DFT results

When Mo3N2 in R-3m, rhombohedral is calculated with DFT-PBEsol, the volume is 11.0 Å3/atom.
We ran DFT-PBEsol on Cs3AgAl4O8 in P-1, triclinic and found that its volume is 18.6 Å3/atom.
We ran MPB, on r2SCAN with the gap of HSE06 on BeTe in F-43m, cubic and found that its shortest wavelength with anomalous dispersion in a waveguide is 591 nm.
When Pd16B3 in C2/c, monoclinic is calculated with DFT (r2SCAN), the degree of cancellation of the positive thermal expansivity contribution by negative-γ phonon modes at T = 300 K (r2SCAN meta-GGA) is 0.00 %, the r2SCAN full-QHA average linear CTE at 300 K is 12.2 ppm/K and the absolute deviation from 8 × 10⁻⁶/K of the average CLTE between 300 and 1000 K, calculated with r²SCAN is 3.9 ppm/K.
When TaAs4 in C2/c, monoclinic is calculated with r2SCAN+rVV10, the calculated E_g is 0.00 eV.
We ran r2SCAN+rVV10 on TlIn4 in I4/m, tetragonal and found that its signed spin polarisation of the current (majority +, minority −) is 0.00 %, its rms Fermi velocity is 14.19 10⁵ m/s, its lowest plasma frequency ω_p along any direction is 9.04 eV, its ρ_0λ is 8.9 10⁻¹⁶ Ω m², its ρ_0λ along the optimal transport axis is 8.6 10⁻¹⁶ Ω m² and its resistivity–mean free path product along the least favorable axis is 9.1 10⁻¹⁶ Ω m².
When CuAlOSe in P4/nmm, tetragonal is calculated with DFT (r2SCAN), the ΔE_f is -1.22 eV atom⁻¹.
We ran DFT (r2SCAN) on Li2PtIn in F-43m, cubic and found that its ΔE_f is -0.63 eV atom⁻¹.
When thortveitite (Sc2Si2O7) in C2/m is calculated with an optimally tuned hybrid, the calculated E_g is 7.97 eV.
We ran DFT (r2SCAN) on the (101) surface of SnBrF in P21/c and found that its surface energy σ is 0.14 J/m².
We ran DFT (r2SCAN) on La2AcPo3 in P-3m1, trigonal and found that its modulus of elasticity in shear is 17 GPa and its Young's modulus E is 45 GPa.
When Ca4Ta2O9 in P-3c1, trigonal is calculated with DFT (r2SCAN), the net magnetization is 0.00 Bohr magnetons per atom.
When W3O8 in Pbam, orthorhombic is calculated with DFT (r2SCAN), the smallest principal plasma frequency ħω_p is 0.83 eV, the intermediate principal plasma energy normalized to the largest is 0.28, the solar-weighted absorptance of a planar surface is 48 %, the luminous transmittance in daylight (200 nm film) is 2 %, the −ε_1/ε_2 at 555 nm is 1.49 and the reflectance (555 nm) is 46 %.
We ran AMSET without the carriers' screening of phonons (r2SCAN's bands fitted to HSE06's, with spin-orbit coupling) on AuInSiTe4 in P222, orthorhombic and found that its AMSET-predicted Seebeck coefficient α at 900 K for 10¹⁹ cm⁻³ electron doping is -293 uV/K, its polar optical phonon scattering rate of electrons in the pure crystal at 900 K is 82.1 per ps, its POP share of the total electron scattering rate at 900 K (pure crystal) is 89 % and its AMSET n-type conductivity at 900 K for n = 10¹⁹ cm⁻³ is 99 S/cm.
When the (110) facet of ThSb2O7 in Imma, orthorhombic is calculated with DFT (r2SCAN), the surface energy σ is 1.16 J/m².
When Be2NiO3 in P42/mmc is calculated with DD-RSH-CAM, the calculated E_g is 7.31 eV.